Computed values

Crystal & Space group & Case & Functional & Remark & Result \\
\hline
Mn3CoNi4 & I4/mmm & - & SevenNet-0 (machine-learned potential) & doubtful: it relaxed to a cell whose proportions differ from the given one's by over 8% & C$_{44}$ 64.63 GPa; ν$_{VRH}$ 0.366; v$_{L}$ (polycrystal) 4.602 km/s; polycrystalline shear wave velocity 2.118 km/s; Debye temperature from elastic constants 311.8 K \\
ZnIn2PbAs4 & I-42m & - & PET-OMat-S (machine-learned potential) & - & C$_{44}$ 33.38 GPa; ν$_{VRH}$ 0.280; v$_{L}$ (polycrystal) 3.744 km/s; polycrystalline shear wave velocity 2.071 km/s; Debye temperature from elastic constants 224.3 K \\
Ca4PS2Cl & I4/mmm & - & PET-OMAD-S (machine-learned potential) & - & C$_{44}$ 27.78 GPa; ν$_{VRH}$ 0.224; v$_{L}$ (polycrystal) 6.158 km/s; polycrystalline shear wave velocity 3.671 km/s; Debye temperature from elastic constants 425.4 K \\
YSn2N3 & I4/mmm & - & PET-OMAD-S (machine-learned potential) & - & C$_{44}$ 53.00 GPa; ν$_{VRH}$ 0.291; v$_{L}$ (polycrystal) 5.593 km/s; polycrystalline shear wave velocity 3.035 km/s; Debye temperature from elastic constants 417.2 K \\
K2NiCl5 & I4mm & on the lattice of Rb2NiCl5 & DFT (r2SCAN) & - & C$_{44}$ 2.21 GPa; maximum local spin moment 0.857 μB; ν$_{VRH}$ 0.320; v$_{L}$ (polycrystal) 2.587 km/s; polycrystalline shear wave velocity 1.331 km/s; Debye temperature from elastic constants 143.5 K \\
TaFe4Hg & F-43m & - & DFT-PBEsol & - & C$_{44}$ 109.6 GPa; maximum local spin moment 1.730 μB; ν$_{VRH}$ 0.294; v$_{L}$ (polycrystal) 5.141 km/s; polycrystalline shear wave velocity 2.774 km/s; Debye temperature from elastic constants 393.5 K \\
MnFe3 & R-3m & - & PET-OMat-S (machine-learned potential) & - & C$_{44}$ 73.19 GPa; ν$_{VRH}$ 0.292; v$_{L}$ (polycrystal) 5.821 km/s; polycrystalline shear wave velocity 3.155 km/s; Debye temperature from elastic constants 468.6 K \\
CaCo$_{2}$Sn$_{7}$ & I4/mmm, no. 139 & - & MACE-MPA-0 (machine-learned potential) & - & C$_{44}$ 17.78 GPa; ν$_{VRH}$ 0.330; v$_{L}$ (polycrystal) 3.707 km/s; polycrystalline shear wave velocity 1.869 km/s; Debye temperature from elastic constants 220.9 K \\